Calculated properties

When a regular O atom (as a self-trapping site) near the interface of amorphous HfO2 on amorphous SiO2 (at a depth of 1.1 Å in amorphous HfO2 from interface 1, 2-fold coordinated by Hf) is calculated with HISS (remark: one site in one model; shallow levels aren't counted), the q(E_F = E_VBM), a-HfO2 is 2 e and the defect charge state with the Fermi level at the conduction band edge of amorphous HfO2 is 0.00 e. When an O vacancy near the interface of amorphous HfO2 on amorphous Al2O3 (0.9 Å into the amorphous HfO2 from interface 1) is calculated with HISS (remark: one site in one model; shallow levels aren't counted; the defect moves or rebonds away from this site; a lower structure may be missing), the q(E_F = E_VBM), a-HfO2 is 2 e and the defect charge state with the Fermi level at the conduction band edge of amorphous HfO2 is 0.00 e.